bare RuAl(110), surface Al atom (bonded to 6 Ru and 3 Al, and to O of the adsorbate; 0.1 Å above the adsorbate-free surface's top heavy atom) beside intact adsorbed COS, coverage 1.00 per nm² by PBEsol ΔSCF on r2SCAN+rVV10 geometries (remark: its lab check passed, but had no case like this; at best metastable, as a reacted form is lower) -> Al 2p3/2 core-level shift with respect to the substrate line 0.76 eV
clean NiAl(110), surface Al atom (bonded to 6 Ni and 3 Al, and to F and C of the adsorbate; 0.1 Å above the adsorbate-free surface's top heavy atom) beside reacted hexafluorobutadiene (split into 2 × F (on Al) and C4F4 (on Al and Ni)), adsorbate coverage of 1.08 per nm² by PBEsol ΔSCF on r2SCAN+rVV10 geometries (remark: its lab check passed, but had no case like this; other products may be lower) -> Al 2p3/2 core-level shift with respect to the substrate line 0.88 eV
bare α-Al2O3(0001), surface Al atom (bonded to 3 O, and to Cl of the adsorbate; 0.5 Å above the adsorbate-free surface's top heavy atom; one of 2 alike) beside the adsorbed product of the step HfCl3* → HfCl2* + Cl* (earlier: HfCl4 dissociates at its bond to Cl), coverage 0.73 per nm² by PBEsol ΔSCF on r2SCAN+rVV10 geometries (remark: its lab check passed, but had no case like this; the product may have lower forms) -> Al 2p3/2 core-level shift with respect to the substrate line -0.60 eV
clean AlN(10-10), surface Al atom (bonded to 3 N, and to C of the adsorbate; 0.1 Å above the adsorbate-free surface's top heavy atom) beside reacted CF2 (split into CF (on Al and N) and F (on Al)), adsorbate coverage of 1.08 per nm² by HSE06 ΔSCF on r2SCAN+rVV10 geometries (remark: its lab check passed, but had no case like this; other products may be lower) -> Al 2p3/2 core-level shift with respect to the substrate line 0.97 eV
(101) surface of α-cristobalite SiO2 with a single-silanol density of 4.9 nm⁻², Al atom (bonded to 2 C and Cl, and to O of the surface) of intact adsorbed AlMe2Cl, adsorbate coverage of 0.61 per nm² by HSE06 ΔSCF on r2SCAN+rVV10 geometries (remark: not checked against measurements) -> Al 2p3/2 binding energy shift relative to Al bonded to 2 C and Cl in gas-phase AlMe2Cl -1.24 eV